Computed values

[r²SCAN on r²SCAN+rVV10 geometries] hydroxylated (1̄11) surface of monoclinic HfO₂ with 2.3 terminal and 2.3 bridging OH groups per nm², surface O atom (bonded to H and Hf, and to Hf of the adsorbate; donating an H bond to N; 0.1 Å above the adsorbate-free surface's top heavy atom) beside intact adsorbed Hf(NEt2)4, 0.57 nm⁻² coverage (remark: at best metastable, as a reacted form is lower): ground-state Bader charge of O = -1.34 e, Bader charge on O in the core-hole state, including the charge of the hole = -0.85 e